DFT results

[a dielectric-dependent hybrid + spin-orbit coupling] Ba0.5Pb0.5ZrO3/LaScO3 heterojunction on Ba0.5Pb0.5ZrO3(001) (remark: this method failed a lab check: barrier for electrons): conduction band offset ΔEc (positive if lower in Ba0.5Pb0.5ZrO3) = 1.203 eV